With DFT-PBEsol, we obtain for TaZr2MoP4 (Pmm2) a lowest optical-branch frequency at the BZ center (negative for an imaginary mode) of 71.78 1/cm, an electron-phonon coupling constant λ of 0.480 and an electron MFP at 300 K of 2.730 nm.
With DFT-PBEsol, we obtain for Ca6InGaO2 (Fm-3m) (at 2 GPa) a lowest optical-branch frequency at the BZ center (negative for an imaginary mode) of 38.44 1/cm.